MgZn5O6 [No. 156], neutral missing O atom (site 2 of 6), 36-atom supercell, elemental reference states / r2SCAN meta-GGA (remark: doubtful: it includes the strain energy of another functional's geometry) / ΔEf: 4.21 eV